Task: estimate the r2SCAN meta-GGA result for the oxygen vacancy near the interface between Al2O3 and As-terminated In0.5Ga0.5As(001) (1.8 Å deep in a-Al2O3 from interface 1 (top As-terminated (001) surface of In0.5Ga0.5As), 4-fold Al-coordinated site) (remark: one site in one model; one charge is only metastable; the carrier is trapped on other atoms nearby; the same calculation in HSE06 missed its lab check).
Answer: transition level above valence band of In0.5Ga0.5As (+1/0) -0.43 eV